Within r2SCAN+rVV10, CF4 adsorbed on amorphous HfO2 with 6.7 F per nm² (coverage 0.84 per nm², intact) (remark: one small patch, and a learned potential made the glass; the surface is metastable, as it has a lower form) is found to have a deformation energy of the surface of 0.01 eV, a deformation energy of the adsorbate of 0.01 eV, an interaction energy of the deformed adsorbate and surface of -0.49 eV, a nonlocal dispersion term of the adsorption energy of -0.27 eV, a zero-point energy change on adsorption of 0.02 eV and a highest harmonic wavenumber of the adsorbate of 1283 cm-1.
Within r2SCAN+rVV10, atomic N adsorbed on fluorinated α-Al2O3(0001), with 5.1 terminal F and 5.1 bridging F per nm² (adsorbate surface density 0.73 × 10¹⁸ m⁻²) (remark: a bond of the surface opens) is found to have a deformation energy of the surface of 2.44 eV, an interaction energy of the deformed adsorbate and surface of -2.59 eV, a nonlocal dispersion term of the adsorption energy of -0.11 eV, a zero-point energy change on adsorption of 0.09 eV and a highest harmonic wavenumber of the adsorbate of 967 cm-1.